- Co(CO)2* → Co(CO)* + CO* step on a mixed Al/Co-terminated CoAl(110) slab carrying 6.6 co-adsorbed CO per nm² beforehand, lateral cell area: 0.91 nm²: harmonic transition-state theory on r²SCAN+rVV10//rev-vdW-DF2 (remark: the same calculation in rev-vdW-DF2 missed its lab check on clean surfaces' barriers; the energy of spin polarization is rev-vdW-DF2's; the program warned about an electronic state; the layer rearranges into a higher form than its reference, and a lower one may exist; the slab's lower magnetic state isn't used) log10(kf/s⁻¹) at 200 °C 2.1, log10(kf/s⁻¹) at 300 °C 4.1, log10(kf/s⁻¹) at 400 °C 5.5
- wurtzite AlN, Hf replacing Al neighboring O replacing N, charge 0, Cs symmetry, atom: the defect's O, with 3 Al and 1 Hf as neighbours: RPBE at r²SCAN's lattice highest single-atom vibrational wavenumber with all other atoms frozen 686 1/cm
- MgO (Fm-3m), Ti on Mg's site next to a vacancy of O, charge 0, spin 1, about C4v symmetry, nucleus: Mg with 6 O at 2.09 to 2.11 Å, 3.07 Å from the atom with the most spin, mean of 4 alike: DD-PBE0 on HSE06 geometries ²⁵Mg quadrupolar coupling constant CQ -0.38 MHz, local spin population from Voronoi analysis 0.003 electrons
- rutile GeO2 (P42/mnm), Ru on Ge's site, charge 0, spin 1, about D2h symmetry, nucleus: Ge with 6 O at 1.86 to 1.91 Å, 3.46 Å from the atom with the most spin, mean of 4 alike: HSE06 (remark: the isotropic part lacks core polarization) isotropic ⁷³Ge hyperfine constant -1.19 MHz, uniaxial part (A∥ − A_iso)/2 of the Ge-73 hyperfine tensor -0.16 MHz
- extra O atom at an interstitial site near the amorphous Al2O3/amorphous InGaZnO4 interface, 4.4 Å from interface 1 in a-InGaZnO4, bonded to 2 O for q = +2 and to 2 Ga + 1 Zn for q = -2: HISS (remark: one site in one model; shallow levels aren't counted; includes a wider rearrangement of the stack; the defect moves or rebonds away from this site; its depth differs with its charge) stable charge state at the a-InGaZnO4 VBM 2 e, equilibrium defect charge in the n-type limit, EF = EC of amorphous InGaZnO4 -2 e
- polar orthorhombic (Pca21) HfO2 with Ca on 6.25% of the cation sites and Ta on 12.5% of the cation sites, stress-free, one quasi-random Hf26Ta4Ca2O64 cell, uniform polarization reversal with the polar and spacer layers swapping roles: r²SCAN+rVV10 (remark: not checked against measurements) polarization switching barrier 69.5 meV per formula unit, energy of the switched state relative to the initial state, with the dopant sites unchanged 4.4 meV per formula unit, Ps along c (ΔP/2) 53.5 μC/cm2
- clean InP(110) surface, surface P atom (bonded to 3 In, and to In of the adsorbate; 0.1 Å below the adsorbate-free surface's top heavy atom; one of 2 alike) beside the adsorbed product of the step InMe3 → InMe2* + Me*, adsorbed at a surface density of 0.68 × 10¹⁴ per cm²: r²SCAN on r²SCAN+rVV10 geometries (remark: the product may have lower forms) ground-state partial charge on P from Bader analysis -0.96 e, Bader charge of P with the core hole (hole charge included) -0.95 e, max–min spread in initial-state P 2p3/2 chemical shifts among like atoms 0.18 eV
- a-InGaZnO4, O atom (of a hydroxyl; neighbours In at 2.21 Å (which has 6 O), In at 2.22 Å (6 O), Ga at 2.23 Å (5 O); H at 0.965 Å; 0.96 Å from the defect) at interstitial H (charge +1; as a hydroxyl; nearest metals Ga at 2.6 Å, In at 2.7 Å, In at 2.7 Å, Ga at 3.0 Å and Zn at 3.4 Å): LAK on r²SCAN geometries (remark: such values missed their lab check; a learned potential made the glass; includes a lasting rearrangement of the glass) ¹⁷O NMR quadrupolar coupling parameter C_Q -6.98 MHz, EFG tensor asymmetry 0.27